Calculated properties

crystal	case	functional	remark	log10 of the first-order rate constant for reaction of the adsorbed species, in s⁻¹, at 250 °C
amorphous HfO2 with 6.7 OH per nm²	reaction O-H* + HfCp(NMe2)3 → O-Hf(C5H5)(NMe2)2* + HNMe2 (HfCp(NMe2)3 = (cyclopentadienyl)tris(dimethylamido)hafnium) at a full inhibitor layer of 1-octanethiol (bound by OctSH + OH* → C8H17S* + H2O; 4.2 per nm²), less one molecule per cell,, 1.19 nm² cell, gas at 10 Pa	transition-state theory on ωB97M-V//r2SCAN+rVV10	not checked against measurements; a surface atom is drawn up, over an unknown barrier; from a constrained structure, not a true saddle; one patch of a glass that a learned potential made; the top may be a constrained point on the way into the layer; with estimated vibrations	-12.8